{"compound": "a-InGaZnO4 containing one V_O (cooling rate = 270 K/ps)", "system": "O environment 2In + 1Ga, 4-site mean", "method": "HSE06", "remark": "a learned potential made the glass; not checked against measurements; the RPA puts such levels lower in energy; some of its traps are shallow in r2SCAN, and may ionise in a larger cell", "transition level below conduction band (+2/0, after any downhill hop at each charge) [eV]": 0.03}